First-principles data

r2SCAN predicts that Rb2ReI6 (111) in Fm-3m, no. 225 (19.4 Å slab) (remark: not the ground state) has a magnetic moment per atom of 0.3 μB/atom. r2SCAN predicts that Fe2Ir (110) in C2/m, no. 12 (7.9 Å slab) has a magnetic moment per atom of 2.4 μB/atom. r2SCAN+rVV10 gives FePt2Ni2 (11-20) in R3m, no. 160 (9.3 Å slab) a magnetic moment per atom of 1.1 μB/atom. HSE06 predicts that Y2CoAl (110) in P4/mmm, no. 123 (9.6 Å slab) has a magnetic moment per atom of 0.2 μB/atom. BEEF-vdW predicts that FeTi2Si2 (100) in P4/mbm, no. 127 (12.0 Å slab) has a magnetic moment per atom of 0.3 μB/atom. r2SCAN predicts that Cu2Ru3O8 (100) in C2/m, no. 12 (4.7 Å slab) (remark: doubtful: the cells may be in different spin or electronic states, so their differences needn't come from the stated change) has a magnetic moment per atom of 0.0 μB/atom. PBEsol gives NiPdAuZn in Pmmm, no. 47 a magnetic moment per atom of 0.1 μB/atom. PBEsol gives MnFe3Co2 (010) in Cmmm, no. 65 (11.9 Å slab) a magnetic moment per atom of 2.1 μB/atom. r2SCAN gives the (110) surface of Nb4CrN5 in I4/m (9.7 Å film) a magnetic moment per atom of 0.3 μB/atom. PBEsol gives GdPd2Si in Pnma, no. 62 a magnetic moment per atom of 1.8 μB/atom. r2SCAN predicts that the (110) surface of Rh2NiAl in Fm-3m (8.3 Å film) has a magnetic moment per atom of 0.5 μB/atom. r2SCAN+rVV10 predicts that MnPdTe2 in R3m has a magnetic moment per atom of 0.9 μB/atom. r2SCAN predicts that CaIrO3-type NaCoF3 (110) (11.4 Å slab) has a magnetic moment per atom of 0.6 μB/atom. LDA predicts that a (100)-oriented film of CaCuP2 (around 10 Å in thickness, indices relative to the ordered structure's axes, outermost Ca exchanged for La) has a magnetic moment per atom of 0.0 μB/atom. r2SCAN gives Heusler CeCu2In a magnetic moment per atom of 0.1 μB/atom. PBEsol gives FeCoPd2As2 in P-4m2, no. 115 a magnetic moment per atom of 0.0 μB/atom.